crystal  symmetry  system  method  remark  binding energy E_b between the vacancy and the P interstitial (zero-point vibrations omitted, positive if binding is favourable) [eV]  E_bind(P_i–vacancy) incl. ZPE (attraction positive) [eV]
MoSi2  #139  P trapped at a vacancy of Mo, P coordinated by 7 Si and 1 Mo  r²SCAN  not checked against measurements  3.82  3.85